Computed values

crystal; functional; remark; result
single Ti adatom at a type-A step edge (square microfacet) of Ag(111); transition-state theory on r2SCAN+rVV10; "this method missed its lab check on barriers; the adatom is metastable, as it's lower once it enters or rearranges the surface"; "hopping rate per path for step descent at 25 °C 65 s⁻¹; hopping rate per path for step descent at 100 °C 8300 s⁻¹; hopping rate per path for step descent at 250 °C 2.1e+06 s⁻¹; hopping rate per path for step descent at 400 °C 4.5e+07 s⁻¹"
single Al adatom at an A-type step on Al(111) with In in every other edge site; transition-state theory on r2SCAN+rVV10; "this method missed its lab check on barriers; the adatom is metastable, as it's lower once it enters or rearranges the surface; the added element's arrangement is assumed"; "hopping rate per path for step descent at 25 °C 1200 s⁻¹; hopping rate per path for step descent at 100 °C 100000 s⁻¹; hopping rate per path for step descent at 250 °C 1.6e+07 s⁻¹; hopping rate per path for step descent at 400 °C 2.6e+08 s⁻¹"
single Al adatom at a type-A step edge (square microfacet) of Os(0001); transition-state theory on r2SCAN+rVV10; "this method missed its lab check on barriers; only a scale, as the barrier is under 3 kT"; hopping rate per path for step descent at 400 °C 3e+11 s⁻¹
single Zn adatom at a type-A step edge (square microfacet) of Ru(0001); transition-state theory on RPBE with PBEsol's prefactor; the same calculation in r2SCAN+rVV10 missed its lab check on barriers; hopping rate per path for step descent at 25 °C 4.5e+10 s⁻¹
single Zr atom adsorbed at the B step edge (triangular microfacet) of Hf(0001); transition-state theory on PBEsol; the same calculation in r2SCAN+rVV10 missed its lab check on barriers; "hopping rate per path for step descent at 25 °C 4.8e-13 s⁻¹; hopping rate per path for step descent at 100 °C 3.7e-08 s⁻¹; hopping rate per path for step descent at 250 °C 0.014 s⁻¹; hopping rate per path for step descent at 400 °C 17 s⁻¹"
single Ag adatom at a type-A step edge (square microfacet) of Ir(111); transition-state theory on r2SCAN+rVV10; this method missed its lab check on barriers; "hopping rate per path for step descent at 25 °C 6.2e+08 s⁻¹; hopping rate per path for step descent at 100 °C 2.9e+09 s⁻¹; hopping rate per path for step descent at 250 °C 1.7e+10 s⁻¹; hopping rate per path for step descent at 400 °C 4.4e+10 s⁻¹"
single Sn adatom at a densely packed step edge of Pt(100); transition-state theory on r2SCAN+rVV10; "this method missed its lab check on barriers; the program warned about an electronic state"; "hopping rate per path for step descent at 25 °C 0.00015 s⁻¹; hopping rate per path for step descent at 100 °C 0.27 s⁻¹; hopping rate per path for step descent at 250 °C 1400 s⁻¹; hopping rate per path for step descent at 400 °C 160000 s⁻¹"